First-principles data

Crystal  Space group  System  Functional  Remark  Result
Mo2SeS3  -  two-dimensional (2D) nanosheet  PBE  -  electron effective mass m* 0.51 m_e
hcp Ag  -  +2.4% biaxial strain in the (10-10) plane  r2SCAN  without LO-TO splitting  highest Γ-point phonon frequency 148 cm-1
Al4P3As  Amm2  -  LDA  without LO-TO splitting  highest Γ-point phonon frequency 431 cm-1
Sc3InN4  P-43m  -0.5% biaxial strain in the (111) plane  PBE  -  electron effective mass m* 0.32 m_e
Hg2SSe  P3m1  -1.2% biaxial strain in the (0001) plane  LDA  -  energy difference ΔE with respect to the unstrained lattice 1.860 meV per atom; average in-plane normal stress (+ tensile, − compressive) -0.926 GPa
InGa2AlO6  R3  +1% uniaxial strain along [1-100], other dimensions held  r2SCAN  -  energy difference ΔE with respect to the unstrained lattice 1.171 meV per atom; σ (uniaxial, tension positive) 3.908 GPa
HfVCN  R3m  -  r2SCAN  -  density of states within about 0.2 eV of the Fermi energy 0.441 states/eV per atom; average v_F 4.080 10⁵ m/s
t-LaNbO4  -  -  PBE  doubtful  electron effective mass m* 3.40 m_e